First-principles data

LiBaP(11-20) surface [P63/mmc], film thickness 11.2 Å by r2SCAN -> electron affinity χ 2.0 eV
Zr2Al3 [P4/m], (110) surface, 9.4 Å film by PBEsol -> surface energy σ 2.3 J/m2